{"compound": "monoclinic Ca2Ag2In3", "space_group": "C2/m, no. 12", "method": "r2SCAN meta-GGA", "hyperbolic bandwidth [eV]": 0.00, "mean imaginary dielectric constant ε₂ due to interband transitions at wavelengths of 800 to 2500 nm": 41}
{"compound": "orthorhombic KRhNp2S4", "space_group": "Cmcm, no. 63", "method": "r2SCAN meta-GGA", "magnitude of the Rh spin magnetic moment with spin-orbit coupling [μ_B]": 0.31, "magnitude of the Np spin magnetic moment with spin-orbit coupling [μ_B]": 3.23}